DFT results

Ta3HfO8 (P2/c) by HSE06 (remark: doubtful: it includes the strain energy of another functional's geometry) => energy relative to the I4/mmm ordering -29.04 meV/atom
tetragonal Sn2CdS3 (I4/mmm), ordered variant in I4mm by rVV10 (remark: doubtful: it includes the strain energy of another functional's geometry) => energy relative to the I4/mmm ordering 0.072 meV/atom
orthorhombic Nb6MoPd (Pmmm) by vdW-DF3-opt2 (remark: doubtful: it includes the strain energy of another functional's geometry) => energy relative to the I4/mmm ordering -23.80 meV/atom
monoclinic Yb4SiSe3 (P2/c) by SG4 (remark: doubtful: it includes the strain energy of another functional's geometry) => energy relative to the I4/mmm ordering -10.86 meV/atom
NbW5Mo2 (P4/mmm) by HSE06 (remark: doubtful: it includes the strain energy of another functional's geometry) => energy relative to the I4/mmm ordering 0.368 meV/atom
NbW2Al (P4/mmm), P4/mmm order with 33% unlike pairs by TM (remark: doubtful: it includes the strain energy of another functional's geometry) => energy relative to the I4/mmm ordering -72.00 meV/atom
monoclinic ordered In0.25Al0.75As (P2/c) by r²SCAN (remark: doubtful: it includes the strain energy of another functional's geometry) => energy relative to the I4/mmm ordering -19.92 meV/atom
orthorhombic V6WPd (Cmmm) by MACE-MPA-0 (machine-learned potential) => energy relative to the I4/mmm ordering -12.39 meV/atom
PbCdSn2Se4 (Cmme) by PBEsol => energy relative to the I4/mmm ordering 7.400 meV/atom
orthorhombic Ta6VFe (Pmmm) by optPBE-vdW (remark: doubtful: it includes the strain energy of another functional's geometry) => energy relative to the I4/mmm ordering -12.00 meV/atom
orthorhombic La4Bi3Te (Pmmm) by HSE06 (remark: doubtful: it includes the strain energy of another functional's geometry) => energy relative to the I4/mmm ordering 2.523 meV/atom
orthorhombic NiAu2 (Cmmm), ordered variant in Amm2 by WC (remark: doubtful: it includes the strain energy of another functional's geometry) => energy relative to the I4/mmm ordering 38.73 meV/atom
orthorhombic Ti2Ag (Cmmm) by HSE06 (remark: doubtful: it includes the strain energy of another functional's geometry) => energy relative to the I4/mmm ordering 134.0 meV/atom
orthorhombic Pb2CdSnTe4 (Cccm) by HSEsol (remark: doubtful: it includes the strain energy of another functional's geometry) => energy relative to the I4/mmm ordering -12.26 meV/atom
orthorhombic Y10CdAg (Cmmm) by LDA (remark: doubtful: it includes the strain energy of another functional's geometry) => energy relative to the I4/mmm ordering -1.288 meV/atom
Sc4SiSe2S (Cmmm) by HISS+SOC (remark: doubtful: it includes the strain energy of another functional's geometry) => energy relative to the I4/mmm ordering 18.86 meV/atom